Calculated properties

r2SCAN meta-GGA gives Ba₃CaAu (space group Pm-3m, #221) an interband ε2 at 3 eV of 2.8 and an interband ε2 at 5 eV of 3.6.